Formula & Space group & System & Method & Remark & Result \\
\hline
Pt$_{4}$Ni$_{3}$PdAu$_{4}$Al$_{4}$ & #107 & - & PBEsol & - & density of states within about 0.4 eV of the Fermi energy 0.356 states/eV per atom \\
CdNi$_{2}$ & #62 & - & HSE12s & doubtful: the cell isn't fully relaxed & density of states within about 0.4 eV of the Fermi energy 0.238 states/eV per atom; spin polarisation near the Fermi level -7.14 %; maximum atom-resolved spin moment 1.030 Bohr magnetons \\
RbAgF$_{3}$ & #140 & - & r2SCAN+rVV10 & - & density of states within about 0.4 eV of the Fermi energy 0.268 states/eV per atom \\
PdNi$_{5}$Te$_{6}$Se$_{2}$ & #160 & +2% biaxial strain in the (0001) plane & PBEsol & - & density of states within about 0.4 eV of the Fermi energy 0.619 states/eV per atom; ΔE vs. the undeformed cell 5.563 meV/atom; average in-plane normal stress (+ tensile, − compressive) 2.185 GPa \\
Sr$_{2}$GaTe$_{4}$ & #11 & - & GAM & - & density of states within about 0.4 eV of the Fermi energy 0.090 states/eV per atom \\
Cr$_{5}$B$_{3}$ & #140 & +1.5% biaxial strain in the (001) plane, other dimensions held & PBEsol & - & density of states within about 0.4 eV of the Fermi energy 0.830 states/eV per atom; ΔE vs. the undeformed cell 9.171 meV/atom; average in-plane normal stress (+ tensile, − compressive) 10.58 GPa \\
divanadium phosphide & #62 & - & PBEsol+SOC & - & density of states within about 0.4 eV of the Fermi energy 0.823 states/eV per atom \\
Sc$_{2}$Al$_{3}$SiGe & #2 & +1.5% biaxial strain in the (001) plane & PBEsol & - & density of states within about 0.4 eV of the Fermi energy 0.311 states/eV per atom; ΔE vs. the undeformed cell 5.004 meV/atom; average in-plane normal stress (+ tensile, − compressive) 2.969 GPa \\
Hf$_{3}$Zr$_{2}$MnGaSb$_{2}$ & #38 & spins ferromagnetic & LDA & - & density of states within about 0.4 eV of the Fermi energy 0.645 states/eV per atom; spin polarisation near the Fermi level 10.23 %; maximum atom-resolved spin moment 3.446 Bohr magnetons \\
Ti$_{6}$TeS & #38 & Amm2 order with 0% unlike pairs & LDA & - & density of states within about 0.4 eV of the Fermi energy 0.939 states/eV per atom \\
Y4CoIrPd & P2/m & - & vdW-DF-cx & - & density of states within about 0.4 eV of the Fermi energy 0.594 states/eV per atom \\
Magnéli phase V$_{8}$O$_{15}$ & - & +0.75% uniaxial strain along [010] & PBEsol & - & density of states within about 0.4 eV of the Fermi energy 0.540 states/eV per atom; spin polarisation near the Fermi level 72.00 %; maximum atom-resolved spin moment 1.098 Bohr magnetons; ΔE vs. the undeformed cell 0.467 meV/atom; applied uniaxial stress (σ > 0 for tension) 2.234 GPa \\